O vacancy near the interface of HfO2 on SiO2 on Si(001), 0.9 Å deep in a-SiO2 on the lower Si(001) face, interface 4, 2 Si neighbours by DFT-HSE06 (remark: one site in one model; one charge is only metastable; not converged with the cell's size; this method missed its lab check) → +2/0 trap level above the silicon valence band edge -0.30 eV, thermodynamic transition level (+2/0), energy below the conduction band minimum of Si 1.42 eV, ε(+2/0) − E_VBM, a-HfO2 2.92 eV, (+2/0) charge transition level below the CBM of amorphous HfO2 2.63 eV, ε(+2/0) − E_VBM, a-SiO2 3.49 eV, (+2/0) charge transition level below the CBM of amorphous SiO2 3.98 eV
nitrided SiO2/Si(001), Si dangling bond (backed by three Si, a centre of the Pb family) near the interface, 1.0 angstroms inside the silicon from interface 1 by HISS (remark: one site in one model; the same calculation in HSE06 failed its lab check) → 0/-1 trap level above the silicon valence band edge 1.38 eV
interstitial H near the interface of Si3N4 on Si(001), 1.5 Å into the amorphous Si3N4 from interface 1, bonded to 1 N at charge +1, bonded to 1 Si at charge -1 by HISS (remark: one site in one model; the same calculation in HSE06 missed its lab check) → +1/-1 trap level above the silicon valence band edge 1.27 eV
O vacancy near the interface of Hf0.5Zr0.5O2 on SiO2 on Si(001), 0.8 Å into the amorphous SiO2 from interface 3, the second interface of SiO2 with Hf0.5Zr0.5O2, at a site bonded to 1 Hf + 1 Si + 1 Zr by TASK (remark: one site in one model; a metastable level in HSE06; not converged with the cell's size; the same calculation in HSE06 missed its lab check) → +2/+1 trap level above the silicon valence band edge 0.23 eV
O vacancy with added F near the Si4O5N2/Si(001) interface, d_int = 0.3 Å (in a-Si4O5N2, from interface #1) by HISS (remark: one site in one model; its depth differs with its charge; the same calculation in HSE06 missed its lab check) → +1/0 trap level above the silicon valence band edge 0.65 eV
a Si dangling bond (backed by three Si) near the interface of HfO2 on Si(001), 0.6 Å into the Si from interface 1, the upper (001) face of Si against HfO2 by HISS (remark: one site in one model; a nearby site is lower; a lower state of another sort isn't counted; the same calculation in HSE06 failed its lab check) → +1/0 trap level above the silicon valence band edge 0.17 eV